Simulation summary

formula & case & functional & remark & result \\
\hline
amorphous Si3N4 with 4.3 NH2 and 4.3 NH per nm² & MoO2Cl2 adsorbed on a full inhibitor layer of butyltrihydroxysilane (bound by Si(nBu)(OH)3 + NH2* → SiC4H11O3* + NH3; 3.4 per nm²), 1.16 nm² cell, gas at 10 Pa & transition-state theory on r2SCAN+rVV10 & not checked against measurements; one patch of a glass that a learned potential made; the slab has a lower form; with estimated vibrations & log10 of the equilibrium site occupancy (fraction of sites) by the intact molecule at 400 °C, neglecting reactions -9.4 \\
amorphous Al2O3 (7.2 OH per nm²) with Ru(EtCp)2 chemisorbed at a surface O-H site as O-Ru(EtCp)* after loss of one ethylcyclopentadiene molecule & H2 adsorbed, 1.11 nm² cell, gas at 10 Pa & transition-state theory on optB88-vdW//r2SCAN+rVV10 & not checked against measurements; one patch of a glass that a learned potential made; the adsorbed molecule has a nearly broken bond; the slab has a lower form & log10 of the equilibrium site occupancy (fraction of sites) by the intact molecule at 250 °C, neglecting reactions -10.4 \\